First-principles data

[DFT (r2SCAN)] Zn4MnSe5 (space group P3m1): net moment = 0.00 μB/atom
[DFT (r2SCAN)] CrNi3Pd12 (space group P4/mmm, tetragonal): net moment = 0.17 μB/atom
[r2SCAN+U+rVV10] YbFe(OH)2Cl2 (space group Cm, monoclinic): net moment = 0.50 μB/atom
[DFT (r2SCAN)] Na3CeNp2N6 (space group C2/m, monoclinic): net moment = 0.00 μB/atom
[r2SCAN+U+rVV10] InTiSn2Cl8 (space group P-1, triclinic): net moment = 0.08 μB/atom
[r2SCAN+rVV10] Cs2Bi2NpS6 (space group C2/m, monoclinic): net moment = 0.00 μB/atom
[r2SCAN+U] CuCrO2 (space group P63/mmc): net moment = 0.00 μB/atom
[DFT (r2SCAN)] Li6PaO6 (space group R-3m, rhombohedral): net moment = 0.08 μB/atom
[DFT (r2SCAN)] BaPuPt2As2 (space group P-3m1, trigonal): net moment = 0.00 μB/atom
[r2SCAN+U+rVV10] Tl2CoCl2F2 (space group C2/m, monoclinic): net moment = 0.00 μB/atom
[DFT (r2SCAN)] CaVNiP2 (space group I-4m2, tetragonal): net moment = 0.21 μB/atom
[DFT (r2SCAN)] TiMn2Pd8 (space group C2/m, monoclinic): net moment = 0.00 μB/atom